Q: What does r2SCAN+rVV10 give for the (02-21) surface of TlCu3In6GeTe13 (R3) (remark: may be polar)?
A: The surface energy σ is 0.49 J/m².

Q: What does r2SCAN+rVV10 give for the Li$_{2}$ZnBr$_{4}$ (120) surface (Pnma, #62)?
A: The surface energy σ is 0.27 J/m².

Q: What does r2SCAN give for the (211) surface of CsZn2P2 (I4/mmm)?
A: The surface energy σ is 0.35 J/m².

Q: What does r2SCAN give for the ordered WGe$_{0.5}$Si$_{1.5}$ (110) surface (P4mm, #99)?
A: The surface energy σ is 2.25 J/m².

Q: What does r2SCAN give for the Ta$_{4}$C$_{3}$ (10$\bar{1}$7) surface (R3m, #160)?
A: The surface energy σ is 2.59 J/m².

Task: estimate the LDA result for the LuPtSn (331) surface (F$\bar{4}$3m, #216).
Answer: surface energy σ 1.43 J/m²

Q: What does r2SCAN give for the HgAs$_{2}$O$_{6}$ (10$\bar{1}$0) surface (P$\bar{3}$1m, #162)?
A: The surface energy σ is 0.77 J/m².

Task: estimate the r2SCAN+rVV10 result for the Nb$_{5}$AlSb$_{2}$ (101) surface (I4/mcm, #140).
Answer: surface energy σ 2.05 J/m²

Task: estimate the r2SCAN result for the (121) surface of VMn2Co3Ge3 (Ima2).
Answer: surface energy σ 1.87 J/m²

Q: What does r2SCAN give for the RbBa$_{3}$O$_{2}$ (010) surface (Cmcm, #63)?
A: The surface energy σ is 0.11 J/m².

Q: What does r2SCAN give for the Zr$_{2}$V$_{3}$Al (20$\bar{2}$3) surface (P6$_{3}$/mmc, #194)?
A: The surface energy σ is 2.05 J/m².

Q: What does r2SCAN give for the (10$\bar{1}$7) surface plane of dolomite (CaMg(CO$_{3}$)$_{2}$)?
A: The surface energy σ is 0.73 J/m².

Q: What does r2SCAN give for the (011) surface of Cu2Be13Te14 (Pm)?
A: The surface energy σ is 0.46 J/m².

Q: What does r2SCAN+rVV10 give for the CsSrAsSe$_{4}$ (001) surface (P2$_{1}$, #4)?
A: The surface energy σ is 0.21 J/m².

Q: What does r2SCAN+rVV10 give for the (0001) surface of Tl3AsS3 (R3m)?
A: The surface energy σ is 0.32 J/m².

Task: estimate the r2SCAN result for the BaPbF$_{6}$ (10$\bar{1}$0) surface (R$\bar{3}$, #148).
Answer: surface energy σ 0.34 J/m²

Task: estimate the r2SCAN+rVV10 result for the zinc-blende BP (111) surface (F$\bar{4}$3m, #216) (remark: may be polar).
Answer: surface energy σ 2.94 J/m²

Task: estimate the r2SCAN result for the TiSnF$_{6}$ (11$\bar{2}$0) surface (R$\bar{3}$, #148).
Answer: surface energy σ 0.14 J/m²

Task: estimate the r2SCAN result for the Pd$_{5}$InAs (113) surface (P4/mmm, #123).
Answer: surface energy σ 1.40 J/m²

Task: estimate the r2SCAN result for the (110) surface of ScHfPd6 (Fm-3m).
Answer: surface energy σ 1.97 J/m²

Task: estimate the r2SCAN result for the YWC$_{2}$ (102) surface (Pnma, #62).
Answer: surface energy σ 1.92 J/m²

Q: What does r2SCAN give for the KIO$_{3}$ (11$\bar{2}$6) surface (R3c, #161)?
A: The surface energy σ is 0.33 J/m².

Task: estimate the r2SCAN result for the Mg$_{3}$Ti$_{2}$AlB$_{12}$ (0001) surface (P6mm, #183).
Answer: surface energy σ 1.96 J/m²

Q: What does r2SCAN give for the Pb$_{2}$Ce$_{2}$N$_{2}$Se$_{3}$ (10$\bar{1}$4) surface (R$\bar{3}$m, #166)?
A: The surface energy σ is 0.44 J/m².

Q: What does r2SCAN+rVV10 give for the LiGa$_{6}$Si (101) surface (Imm2, #44) (remark: may be polar)?
A: The surface energy σ is 0.96 J/m².

Q: What does r2SCAN+rVV10 give for the (01-11) surface of CsSb(SO4)2 (P-3)?
A: The surface energy σ is 0.20 J/m².

Q: What does r2SCAN give for the LiBaYCd$_{3}$Sb$_{4}$ (101) surface (P2$_{1}$/m, #11)?
A: The surface energy σ is 0.35 J/m².

Q: What does r2SCAN give for the (10-1) surface of Ta5Nb4Ni28 (C2/m) (no spin)?
A: The surface energy σ is 2.85 J/m².

Task: estimate the r2SCAN result for the FeNi (213) surface (I4$_{1}$/amd, #141).
Answer: surface energy σ 2.40 J/m²

Task: estimate the r2SCAN result for the Ca$_{2}$Au$_{5}$Zn$_{5}$ (012) surface (Pmmm, #47).
Answer: surface energy σ 0.95 J/m²

Task: estimate the r2SCAN result for the LiGaSi$_{2}$As$_{4}$ (102) surface (I$\bar{4}$2m, #121).
Answer: surface energy σ 0.66 J/m²

Task: estimate the r2SCAN result for the BaBi$_{3}$O$_{4}$TeI (130) surface (Pmn2$_{1}$, #31).
Answer: surface energy σ 0.37 J/m²